{"formula": "bare Cu(111)", "case": "reaction HfCp(NMe2)3 → C11H22HfN3* + H* (by C-H scission; HfCp(NMe2)3 = (cyclopentadienyl)tris(dimethylamido)hafnium) at a full inhibitor layer of benzotriazole (bound by benzotriazole → C6H4N3* + ½ H2; 4.7 per nm²), less one molecule per cell,, 1.48 nm² cell", "xc": "r2SCAN+rVV10", "remark": "the inhibitors move aside, over an unknown barrier", "Bader charge of the reacting Cu atom at the transition state [e]": 0.08, "Bader charge of the reacting C atom at the transition state [e]": 0.57, "Bader charge of the reacting H atom at the transition state [e]": -0.20}